When Zr2TiPt2Ni [P21/m] is calculated with BEEF-vdW (remark: doubtful: it includes the strain energy of another functional's geometry), the enthalpy of mixing ΔH$_{mix}$ from the P21/m end members Ti$_3$Pt$_2$Ni and Zr$_3$Pt$_2$Ni is 18.85 meV/atom.